First-principles data

* monoclinic zirconium oxide [P2_1/c, monoclinic], point defect Na(i): r2SCAN with HSE06 band edges (remark: a lower state may be missing; a further charge may be stable) highest stable defect charge state 1 e, lowest stable net charge 0.00 e
* SiH4 adsorbed on the clean NiSi(010) surface, indexed in the Pnma setting with b shortest, non-dissociative adsorption, θ = 0.89 nm⁻²: rev-vdW-DF2 (remark: not checked against measurements; the thin slab distorts; the surface is metastable, as it has a lower form; at best metastable, as a reacted form is lower in r2SCAN+rVV10) electronic adsorption energy ΔE_ads, exothermic negative -0.80 eV
* gaseous Ru(PhEt)(dmbd), name: (2,3-dimethylbutadiene)(ethylbenzene)ruthenium: r2SCAN-D4//ωB97X-D3(BJ) (remark: not checked against measurements) vertical ionization energy 6.60 eV, first adiabatic ionization energy 6.05 eV
* reaction Ru(C2H5)Cp(CO)2* + O* → Ru(CH3CH)Cp(CO)2* + OH* on Ru(0001): RPBE//rev-vdW-DF2 energy barrier measured from the isolated adsorbed reactants 1.48 eV
* reaction Al(N(CH3)2)(acac)* → Al(acac)* + N(CH3)2* on Al-terminated RuAl(100), acac: acetylacetonate: harmonic transition-state theory on optB88-vdW//rev-vdW-DF2 (remark: the same calculation in rev-vdW-DF2 missed its lab check on barriers) log10 k_fwd (s⁻¹) at 200 °C 1.8, log10 k_fwd (s⁻¹) at 300 °C 3.9, log10 k_fwd (s⁻¹) at 400 °C 5.4, 300 °C reverse rate constant per site at unit coverages, log10(k/s⁻¹) 10.3
* missing oxygen atom in a low-density amorphous InGaZnO4 network of 4.75 g/cm³, sample #7, 168 atoms: r2SCAN + transition-state theory (remark: a learned potential made the glass; not checked against measurements) log10 D (cm²/s) at 100 °C, q = +2 -22.3, log10 D (cm²/s) at 200 °C, q = +2 -18.1, log10 D (cm²/s) at 300 °C, q = +2 -15.5, log10 D (cm²/s) at 400 °C, q = +2 -13.7
* gas-phase dissociation InMe2Et → InMe2 + C2H5: PBE0-D3(BJ)//ωB97X-D3(BJ) (remark: not checked against measurements) bond dissociation energy (BDE) at 0 K 2.34 eV
* β-carborundum, point defect Mo(Si), neutral charge state, spin magnetic moment 2 μ_B: PBEsol (remark: from a small supercell, whose images affect the defect strongly) separation between the molybdenum atom and each of its 4 nearest carbon atoms 2.01 Å, k_stretch(Mo–C) for the 4 nearest C atoms 11.6 eV/Å²
* NbRh [Pmma], r2SCAN structure, axes b < c < a: r2SCAN + SOC G/A (ballistic) across (001) 0.896 ×10¹⁵ S/m², G/A (ballistic) across (100) 0.678 ×10¹⁵ S/m², G/A (ballistic) across (010) 0.964 ×10¹⁵ S/m², G/A (ballistic) across (110) 0.970 ×10¹⁵ S/m², G/A (ballistic) across (101) 0.885 ×10¹⁵ S/m², G/A (ballistic) across (011) 1.02 ×10¹⁵ S/m²
* gaseous C2F, name: fluoroethynyl radical: binary-encounter-Bethe (BEB) theory on Hartree-Fock orbitals with an ωB97M-V threshold (remark: not checked against measurements) electron energy at the ionization cross section maximum 90 eV
* gas-phase DEA reaction SnH2(OH)2 + e⁻ → SnH(OH)2⁻ + H: B2GP-PLYP-D3(BJ)//ωB97X-D3(BJ) (remark: not checked against measurements) thermodynamic threshold energy at 0 K 0.63 eV
* amorphous indium zinc oxide with an atomic In:Zn ratio of 1:1, O atom (bonded to 2 In and 2 Zn at 1.91 to 2.28 Å), non-defective cell, melt-quench realization 2: LAK on r2SCAN geometries (remark: such values missed their lab check; a learned potential made the glass) oxygen-17 quadrupolar coupling C_Q -2.50 MHz
* aluminium nitride (AlN), H(i)-H(i), lowest formation energy configuration for each q: HSE06 (remark: the pair may not be bound; not checked against measurements) ΔE_f (q = +2, E_F = E_VBM) at a hydrostatic volume change ΔV/V_0 = -1.5% 180 meV, ΔE_f (q = +2, E_F = E_VBM) at a hydrostatic volume change ΔV/V_0 = +1.5% -180 meV, E_form(ε_biax = -2%) − E_form(ε_biax = 0), (001) plane, q = +2, E_F = E_V 19 meV, E_form(ε_biax = +2%) − E_form(ε_biax = 0), (001) plane, q = +2, E_F = E_V 22 meV, ΔE_form (-1% strain, uniaxial stress ∥ [100], q = +2, E_F at VBM, most stable orientation) -18 meV, ΔE_form (+1% strain, uniaxial stress ∥ [100], q = +2, E_F at VBM, most stable orientation) -12 meV
* gaseous Al(O)H, name: hydridooxoaluminium: ωB97M-V without VV10//ωB97X-D3(BJ) permanent dipole moment (PDM) 5.00 D
* TiN(111) covered by a complete O layer continuing the N sublattice, with H on one third of the O atoms, reaction SiMe2(NMe2)2 → SiC6H18N2(H)* (in which the surface's O-H bond parts, with what it took from the surface in brackets; SiMe2(NMe2)2 = bis(dimethylamino)dimethylsilane), 0.93 nm² supercell: rev-vdW-DF2//r2SCAN+rVV10 (remark: not checked against measurements) energy of the adsorbed products relative to the separated reactants -1.16 eV
* methylated amorphous SiO2 (a model of SiOCH), with 2.8 Si-CH3 and 1.4 OH per nm², carrying the product of O-H* + Ru(PhEt)(Et-chd) → O-Ru(PhEt)(Et-chd·H)*, reaction Ru(PhEt)(Et-chd·H)* + H2 → RuH(PhEt)* + Et-chd·H2, surface cell area 1.45 nm², p = 10 Pa: transition-state theory on r2SCAN+rVV10 (remark: not checked against measurements; a higher saddle may lie on the way; a lower path may exist; an unconfirmed saddle; its electronic state is in doubt; one patch of a glass that a learned potential made; the slab may have a lower form; with estimated vibrations) log10(ν / s⁻¹) of the reaction out of the adsorbed state at 250 °C 9.7, base-10 logarithm of the unimolecular rate constant from the adsorbed state in s⁻¹ at 250 °C -2.7